Simulation summary

| crystal | space group | functional | V/N [Å³/atom] |
|---|---|---|---|
| CrFe5Tl2 | I4/mmm | PET-OMat-S (machine-learned potential) | 15 |